Na2PdO2 (space group Immm), C_{O} center by DD-RSH-CAM (remark: further charges may be stable) → double donor level (+1/+2) above Ev 1.53 eV, double donor level (+1/+2) below Ec 3.33 eV, donor level (0/+1) above Ev 1.76 eV, donor level (0/+1) below Ec 3.10 eV, acceptor level (−1/0) above Ev 2.89 eV, acceptor level (−1/0) below Ec 1.96 eV
chalcopyrite ZnSiSb2, Zn_{Si} center by r2SCAN+rVV10 with HSE06 band edges (remark: further charges may be stable) → acceptor level (−1/0) above Ev 0.07 eV, acceptor level (−1/0) below Ec 1.10 eV, double acceptor level (−2/−1) above Ev 0.28 eV, double acceptor level (−2/−1) below Ec 0.90 eV
weberite-type Y3TaO7 (space group C222_1), O_{i} center by r2SCAN with HSE06 band edges (remark: further charges may be stable) → transition level (0/+2) above Ev 0.84 eV, transition level (0/+2) below Ec 4.31 eV, transition level (−2/0) above Ev 1.33 eV, transition level (−2/0) below Ec 3.81 eV
hexagonal GaN, Mg_{Ga}–Be_{Ga} pair by HSE06 (remark: the host may rearrange around Be_Ga–Mg_Ga(+1)) → transition level (−1/+1) above Ev 0.38 eV, transition level (−1/+1) below Ec 2.82 eV
Ca4GeP4 (space group P4_2/nmc), Li_{Ca} center by r2SCAN with HSE06 band edges (remark: further charges may be stable) → acceptor level (−1/0) above Ev 0.25 eV, acceptor level (−1/0) below Ec 0.56 eV
HfZrO4 (space group Pc), Y_{Zr}–W_{Hf} pair, ordered alloy phase by HSE06 → donor level (0/+1) above Ev 3.18 eV, donor level (0/+1) below Ec 2.40 eV, acceptor level (−1/0) above Ev 3.69 eV, acceptor level (−1/0) below Ec 1.89 eV, double acceptor level (−2/−1) above Ev 4.96 eV, double acceptor level (−2/−1) below Ec 0.63 eV
monoclinic ZrO2 (space group P2_1/c), W_{Zr} center by HSE06 → double donor level (+1/+2) above Ev 2.92 eV, double donor level (+1/+2) below Ec 2.29 eV, donor level (0/+1) above Ev 3.50 eV, donor level (0/+1) below Ec 1.71 eV, acceptor level (−1/0) above Ev 4.79 eV, acceptor level (−1/0) below Ec 0.42 eV
stannite Cu2ZnSnSe4, Al_{Sn} center by HSE06 → acceptor level (−1/0) above Ev 0.05 eV, acceptor level (−1/0) below Ec 0.56 eV
Ba2GeO4 (space group P2_1/c), Cl_{O} center, at (0.3, 0.51, 0.07) on a 4e lattice site by DD-RSH-CAM → transition level (−1/+1) above Ev 5.54 eV, transition level (−1/+1) below Ec 2.02 eV
zinc-blende GaAs (space group F-43m), Cu on Ga's site next to Mg on Ga's site by r2SCAN → double acceptor level (−2/−1) above Ev 0.31 eV, triple acceptor level (−3/−2) above Ev 0.81 eV
beta-Li3TaO4, W_{Ta} center by HSE06 → triple acceptor level (−3/−2) above Ev 5.52 eV, triple acceptor level (−3/−2) below Ec 0.70 eV
Ag2GaAlO4 (space group P-3m1), Si_{Ga} center by r2SCAN with HSE06 band edges → donor level (0/+1) above Ev 2.37 eV, donor level (0/+1) below Ec 0.06 eV
CdGeN2 (space group Pna2_1), Sb_{Ge} center by HSE06 → donor level (0/+1) above Ev 2.25 eV, donor level (0/+1) below Ec 0.02 eV
In3AlO6 (space group R-3), Al vacancy, site 3a at 0 0 0 by r2SCAN with HSE06 band edges (remark: further charges may be stable) → double donor level (+1/+2) above Ev 0.56 eV, double donor level (+1/+2) below Ec 2.78 eV, donor level (0/+1) above Ev 1.36 eV, donor level (0/+1) below Ec 1.97 eV, triple acceptor level (−3/−2) above Ev 2.18 eV, triple acceptor level (−3/−2) below Ec 1.15 eV
AgCu2TaSe4 (space group P-42m), Sr_{Ag} center by HSE06 → donor level (0/+1) above Ev 1.91 eV, donor level (0/+1) below Ec 0.40 eV
LiTlHPO3 (space group C2), S on O's site, site 4c at 0.15 0.56 0.59 by DD-RSH-CAM → donor level (0/+1) above Ev 1.62 eV, donor level (0/+1) below Ec 4.73 eV
AgZnVO4 (space group I-4), Nd on Ag's site by HSE06 (remark: further charges may be stable; 4f levels left out) → transition level (0/+2) above Ev 2.18 eV, transition level (0/+2) below Ec 1.58 eV
2H-AlN, H_{i}–Hf_{Al} pair by r2SCAN (remark: at or just beyond a band edge in HSE06) → double acceptor level (−2/−1) above Ev 5.32 eV
Ag2BeSnSe4 (space group I-42m), N_{Se} center by r2SCAN+rVV10 with HSE06 band edges → acceptor level (−1/0) above Ev 0.05 eV, acceptor level (−1/0) below Ec 0.67 eV
ZrS2 (space group P6_3mc), F_{S} center, Wyckoff position 2a (0, 0, 0.12) by DD-RSH-CAM → donor level (0/+1) above Ev 1.96 eV, donor level (0/+1) below Ec 0.02 eV
ZrS3 (space group P2_1/m), H_{i} center by HSE06 → transition level (−1/+1) above Ev 1.23 eV, transition level (−1/+1) below Ec 0.75 eV
8H-SiC (space group P6_3mc), P_{Si} center, 2b site (1/3, 2/3, 0.38) by HSE06 (remark: further charges may be stable) → donor level (0/+1) above Ev 2.60 eV, donor level (0/+1) below Ec 0.05 eV [measured: SiC (6H, P63mc): defect level below the conduction band = 130 meV, or 0.13 eV (for P, donor, cubic Si site); SiC (phase not stated): defect level below the conduction band = 60 meV (for P, donor, hexagonal site)]
InSiSe3 (space group P-31m), P_{Se} center by r2SCAN+rVV10 with HSE06 band edges → acceptor level (−1/0) above Ev 0.64 eV, acceptor level (−1/0) below Ec 1.00 eV
PtF4 (space group Fdd2), Vac_{F} center, site 16b, x/a = 0.12, y/b = 0.09, z/c = 0.78 by HSE06 (remark: further charges may be stable) → acceptor level (−1/0) above Ev 2.97 eV, acceptor level (−1/0) below Ec 0.46 eV